Simulation summary

We ran rev-vdW-DF2 on O occupying a subsurface interstitial site under ferromagnetic Ni(111) (most favorable subsurface site in the 2.15–4.3 Å depth range for the most weakly adsorbed atom at a coverage of 4.2 O atoms per nm² (2 per supercell), the rest left on the surface) and found that its height of O above the clean surface's top atoms is -2.91 Å, its distance from O to the nearest Ni is 1.88 Å, its distance from O to the nearest other O of the layer is 4.46 Å, its Bader charge of O is -0.98 e and its change in the slab's magnetic moment is -0.6 μB.

We ran rev-vdW-DF2 on interstitial oxygen just below the copper (111) surface (most favorable subsurface site in the 2.15–4.3 Å depth range for the most weakly adsorbed atom at a coverage of 9.9 O atoms per nm² (5 per supercell), the rest left on the surface) (remark: the layer reconstructs the surface, and other reconstructions may be lower; a whole plane shifted sideways, so it may depend on the slab's size; metastable, as a structure with a displaced host atom lies lower) and found that its height of O above the clean surface's top atoms is -2.04 Å, its distance from O to the nearest Cu is 1.97 Å, its distance from O to the nearest other O of the layer is 3.78 Å and its Bader charge of O is -1.01 e.

We ran rev-vdW-DF2 on atomic O at the stepped Ir(211) surface (1.4 O/nm², most stable site) and found that its height of O above the clean surface's top atoms is 1.36 Å, its distance from O to the nearest Ir is 1.92 Å and its Bader charge of O is -0.70 e.

We ran rev-vdW-DF2 on the transition state for diffusion of O into the Al/Ni-terminated NiAl(110) surface (the most weakly bound atom of an adsorbed layer of 5.7 O atoms/nm² (4 per cell), with the others left on the surface, between its most stable site on the surface and that up to 2.15 Å deep) (remark: the saddle leads to a state with another adatom moved) and found that its height of O above the clean surface's top atoms is -0.44 Å, its distance from O to the nearest Al is 1.81 Å, its distance from O to the nearest Ni is 1.92 Å and its distance from O to the nearest other O of the layer is 2.59 Å.

We ran rev-vdW-DF2 on subsurface O_i beneath Al/Rh-terminated RhAl(110) (1.3 O atoms/nm², lowest-energy site within 2.15 Å below the surface) and found that its height of O above the clean surface's top atoms is -1.44 Å, its distance from O to the nearest Al is 1.80 Å, its distance from O to the nearest Rh is 2.03 Å and its Bader charge of O is -1.36 e.